amorphous SiO$_2$ slab bearing 4.1 OH per square nanometer of surface, band of the symmetric C-H stretch of CH3 bonded to Si (3 modes per cell) at the reacting site after the step O-H* + SiMe3Cl → O-SiMe3* + HCl, 1.5 nm² cell / GGA-PBEsol (remark: not checked against measurements; one small patch, and a learned potential made the glass; the product may have lower forms; rough, from few k-points) / in-plane IR intensity per cell (x + y) 28 km/mol
Si(100)-(2×1) with coadsorbed NH$_2$ and H (one pair per dimer, all NH$_2$ along one edge of the dimer row), band of the antisymmetric N-H stretch of NH2 bonded to Si (3 modes per cell) at the reacting site before the step N-H* + SiMe3(NMe2) → N-SiMe3* + HNMe2, 1.2 nm² cell / GGA-PBEsol (remark: not checked against measurements; rough, from few k-points) / in-plane IR intensity per cell (x + y) 200 km/mol
Ge(100)-(2×1), with one H on each dimer atom, band of the symmetric C-H stretch of CH3 bonded to C (3 modes per cell) at the reacting site after the step Ge-H* + Hf(NEtMe)4 → Ge-Hf(NEtMe)3* + HNEtMe, 1.3 nm² cell / rev-vdW-DF2 (remark: not checked against measurements; the product may have lower forms) / out-of-plane IR intensity per cell 44 km/mol
hydroxylated α-Al2O3(0001), with 15.3 bridging OH per nm², band of the O-H stretch of OH bonded to two Al (the lower in wavenumber of 2 such; 2 modes per cell) at the reacting site before the step O-H* + HfCl4 → O-HfCl3* + HCl, 1.4 nm² cell / GGA-PBEsol (remark: not checked against measurements; rough, from few k-points) / in-plane IR intensity per cell (x + y) 53 km/mol
AlN(10-10) fully covered with Al–NH$_2$ and N–H groups (one adsorbate per top-layer Al or N), band of the symmetric N-C stretch of CH3 bonded to N (mixed with the rock of CH3 bonded to N; 3 modes per cell) at the reacting site after the step N-H* + Hf(NMe2)4 → N-Hf(NMe2)3* + HNMe2, 0.9 nm² cell / GGA-PBEsol (remark: not checked against measurements; the product may have lower forms; rough, from few k-points) / in-plane IR intensity per cell (x + y) 440 km/mol
β-Si$_3$N$_4$(0001) with NH$_2$ and NH coverages of 6.0 and 6.0 nm⁻², band of the symmetric N-H stretch of weakly hydrogen-bonded NH2 bonded to Si (9 modes per cell), 1.5 nm² cell / r²SCAN+rVV10 (remark: not checked against measurements) / out-of-plane IR intensity per cell 0.2 km/mol
OH-covered monoclinic HfO$_2$(-111) (2.3 terminal OH nm⁻², 2.3 bridging OH nm⁻²), band of the rock of CH3 bonded to Si (mixed with the antisymmetric Si-C stretch of CH3 bonded to Si; the 2nd highest in wavenumber of 3 such; 2 modes per cell) at the reacting site after the step O-H* + SiMe3(NMe2) → O-SiMe3* + HNMe2, 1.3 nm² cell / rev-vdW-DF2 (remark: not checked against measurements; the product may have lower forms) / out-of-plane IR intensity per cell 0.2 km/mol
clean Si0.5Ge0.5(001)-2×1, band of the Si-H stretch of SiH bonded to two Ge and Si (one mode per cell) at the reacting site after the step GeH4(g) → GeH3* + H* (at the two atoms of one dimer (bare Si and bare Si)), 2.5 nm² cell / r²SCAN+rVV10 (remark: not checked against measurements; this method's intensities are noisy on Si and Ge, and weak ones by twofold or more; the product may have lower forms) / out-of-plane IR intensity per cell 13 km/mol